1. perovskite bismuth indate in Pna21, No. 33, (100) surface, 11.9 Å thin film: r2SCAN+rVV10 ionization energy 6.23 eV
2. Ga2S2Te in Cc, No. 9, (010) surface, 6.9 Å thin film: r²SCAN ionization energy 5.70 eV